Calculated properties

a-Si3N4 slab terminated by NH2 (4.3 nm⁻²) and NH (4.3 nm⁻²), reaction N-H* + MoCl5 → N-MoCl4* + HCl at a full inhibitor layer of acetylacetone (enol) (bound by Hacac + NH2* → C5H7O2* + NH3; 3.4 per nm²), less one molecule per cell,, 1.16 nm² cell, gas at 10 Pa | transition-state theory on rev-vdW-DF2//r²SCAN+rVV10 (remark: not checked against measurements; from a constrained structure, not a true saddle; its edge-sharing tetrahedra may be unusually reactive; one patch of a glass that a learned potential made; the slab has a lower form; the true top may be higher; with estimated vibrations) | Arrhenius activation energy of the reaction from the adsorbed state at 400 °C 1.82 eV | log10 of the first-order rate constant for reaction of the adsorbed species, in s⁻¹, at 400 °C -0.4 | log10 of the fraction of impinging molecules that react at 400 °C -9.6
elementary step SiHF3* + * → SiF3* + H* on Mo(321) | RPBE//rev-vdW-DF2 (remark: the path may rise further; it probably has a faster way to split; only an estimate, as no saddle converged; the reactant is unbound in this method, so this means little) | energy barrier for the surface reaction from the adsorbed initial state 0.40 eV
low-density amorphous structure of InGaZnO4 at 5.24 grams per cubic centimetre, In atom (bonded to 4 O; to 5 O without the defect; 2.39 Å from the defect) at an O vacancy (charge +2; the missing O was bonded to 3 In and 1 Zn; nearest metals In at 2.4 Å, In at 2.6 Å, Zn at 2.8 Å, In at 3.2 Å and Zn at 3.3 Å) | HSE06 on r²SCAN geometries (remark: such values missed their lab check, which had only other elements; a learned potential made the glass; includes a lasting rearrangement of the glass) | quadrupole coupling constant C_Q of ¹¹⁵In -283 MHz
gaseous WI5, name: tungsten pentaiodide | ωB97M-V//ωB97X-D3(BJ) | E(anion//anion) − E(anion//neutral) -0.71 eV
gaseous CoO, 10 Pa in 100 Pa of N2 | unimolecular rate theory on CCSD(T)//PBE0-D3(BJ) (remark: the same calculation in ωB97M-V missed its lab check on main-group rates; a large T1 diagnostic; the program warned about an electronic state) | decadic logarithm of the maximum total rate coefficient for single-step unimolecular decomposition in s⁻¹ at 100 °C -45.2 | decadic logarithm of the maximum total rate coefficient for single-step unimolecular decomposition in s⁻¹ at 200 °C -34.2 | decadic logarithm of the maximum total rate coefficient for single-step unimolecular decomposition in s⁻¹ at 300 °C -27.1 | decadic logarithm of the maximum total rate coefficient for single-step unimolecular decomposition in s⁻¹ at 400 °C -22.1
CH3CNH adsorbate on Rh(111) | rev-vdW-DF2 | q_Bader(ads) -0.25 e | work function shift on adsorption at 1 adsorbate per 1.01 nm² -0.86 eV | ω_max of the adsorbate (harmonic) 3326 cm-1
the gas-phase dissociative ionization e⁻ + ZrMe(OMe) → Zr(OMe) + CH3⁺ + 2 e⁻ | r²SCAN-D4//ωB97X-D3(BJ) (remark: not checked against measurements; a ground state's spin is unsure) | thermochemical threshold E_th(0 K) 13.01 eV
gaseous Si(CF3)4, name: tetrakis(trifluoromethyl)silane | ωB97M-V//ωB97X-D3(BJ) | F 2p character of the orbital vacated on vertical ionization 50 % | Si 3p character of the orbital vacated on vertical ionization 20 % | C 2p character of the orbital vacated on vertical ionization 18 % | C 2s character of the orbital vacated on vertical ionization 8 % | residual weight of the vertically ionized orbital after projecting out the occupied free-atom shells 5 % | r_rms (ionized orbital, vertical ionization) 2.2 Å
hydroxylated (101) face of α-cristobalite SiO2 with 4.9 OH nm⁻² present as single silanols, band of the skeletal bend at CH bonded to two C and Hf (mixed with the bend of CH bonded to two C and Hf; skeletal bend at Hf bonded to five C, two N and O; the higher in wavenumber of 2 such; 2 modes per cell) at the reacting site after the step O-H* + HfCp(NMe2)3 → O-Hf(C5H5)(NMe2)2* + HNMe2, 1.6 nm² cell | r²SCAN+rVV10 (remark: the product may have lower forms) | contribution of the assigned motion to the band 52 %
a-SiCN:H (21 at.% H, Si46N32C26H28), one N2 molecule, at one cell's lowest site, centred 2.14 Å from the nearest atom of the undisturbed glass, closest contact N to H 2.34 Å | PBE0-D3(BJ) on r²SCAN+rVV10 geometries (remark: not checked against measurements; the glass is a bond-switching model; bonds of the glass change; for the intact gas, which may also react with the glass) | solution energy E_sol (gas-phase reference, negative = bound) -0.22 eV
initially clean m-HfO2(001) after O → 2 Br exchange at 0.9 O/nm² (rearranged structure), reaction O(surface) + 2 HBr(g) → 2 Br(surface) + H2O(g), 1.05 nm² cell | r²SCAN+rVV10 (remark: not checked against measurements) | mean energy change of the reaction on going from zero to this coverage -3.11 eV
C (space group Fd-3m, no. 227), in shear on (001) along [110], other stresses relaxed | DFT (r2SCAN) | strain normal to the shear plane at 1.4% shear strain 0.0 % | strain normal to the shear plane at 3.5% shear strain 0.1 % | strain normal to the shear plane at 7% shear strain 0.4 % | strain normal to the shear plane at 10.5% shear strain 0.9 % | strain normal to the shear plane at 14% shear strain 1.6 % | strain normal to the shear plane at 17.5% shear strain 2.4 %